DFT results

HSE06@PBE gives BiSbAs₂O₁₀ (P1̄) (under biaxial strain of +2% in the (100) plane, other dimensions fixed) a theoretical smallest direct gap of 2.131 eV.

DFT-PBE gives LaScInN₃ (Imm2) a theoretical smallest direct gap of 0.489 eV.

LAK predicts that cadmium metagermanate ilmenite (R3̄) (remark: doubtful: it includes the strain energy of another functional's geometry) has a heat of formation of -1.73 eV per atom.

r2SCAN+D3(BJ) predicts that ScB₅N₆ (P6̄2m) (remark: doubtful) has an electron effective mass of 0.66 m0.

CHGNet 0.3.0+D3(BJ) (machine-learned potential) gives AuGaCl₄ (C2/m) (at 3 GPa) a V/N of 20.9 Å^3/atom.

DFT-PBEsol predicts that GeSi2O6 (C222) (at 6 GPa) has a V/N of 13.9 Å^3/atom.

revPBE predicts that LaCuAsCl (R3m) has a heat of formation of -0.86 eV per atom.

DFT-PBEsol predicts that Mg3SSeTe (Imm2) has a bulk modulus B0 of 46 GPa.

DFT (LDA) gives CoNi₂Si₆ (I4/mmm) (ε_biax = +1% in the (110) plane) a DOS within ~0.2 eV of EF of 0.179 states/eV per atom.

DFT-PBE gives CaFe₄O₈ (R3̄m) a V/N of 11.8 Å^3/atom.

PET-OMAD-S (machine-learned potential) predicts that Sn₂Pb₅Si (R3m) has a lowest zone-center optical phonon frequency (negative if imaginary) of 15.31 1/cm.

PET-OMAD-S (machine-learned potential) predicts that Ga5AlBi6 (P3m1) has an elastic modulus C44 of 14.99 GPa, a Poisson's ratio νH in the Hill approximation of 0.301, a longitudinal sound speed in the polycrystalline material of 2.951 km/s, a polycrystalline transverse sound velocity of 1.575 km/s and a Debye temperature derived from elastic moduli of 165.5 K.